{"formula": "Cd3SnSe4", "sg": "I-42m", "case": "(100) surface, 15.6 Å film", "xc": "r²SCAN+D3(BJ)", "remark": "doubtful: it includes the strain energy of another functional's geometry", "surface energy [J/m²]": 0.71}
{"formula": "MgHfNiZn", "sg": "F-43m", "case": "(110) surface, 4.4 Å film", "xc": "DFT-PBEsol", "surface energy [J/m²]": 1.48}
{"formula": "W2N3", "sg": "P63/mmc, hexagonal", "case": "O dopant on a N site (3-fold site), on 1 of 24 sublattice sites", "xc": "SCAN+rVV10", "remark": "doubtful: it includes the strain energy of another functional's geometry", "substitution energy [eV]": -3.11}
{"formula": "Y2InSn2", "sg": "P4/mbm, tetragonal", "xc": "DFT-HSE06", "density of states within about 0.4 eV of the Fermi level [states/eV per atom]": 0.422}
{"formula": "chalcopyrite AgGaSe2", "sg": "I-42d, tetragonal", "case": "Ru dopant on a Ga site, on 1 of 10 sublattice sites", "xc": "DFT (LDA)", "remark": "doubtful: it includes the strain energy of another functional's geometry", "substitution energy [eV]": 2.78}
{"formula": "ordered Rb0.8K0.2F", "sg": "I4/mmm, tetragonal", "xc": "DFT-PBEsol", "energy of formation [eV per atom]": -2.67}
{"formula": "CaMnGe2O7", "sg": "C2, monoclinic", "case": "F dopant on an O site (site 2 of 4), on 1 of 21 sublattice sites", "xc": "PBEsol+DMFT", "largest lasting moment of a d shell in the paramagnet [μB]": 3.920, "largest instantaneous moment of a d shell [μB]": 4.003}
{"formula": "TaNbW4Mo2", "sg": "P-4m2, tetragonal", "xc": "WC", "density of states within about 0.4 eV of the Fermi level [states/eV per atom]": 0.439}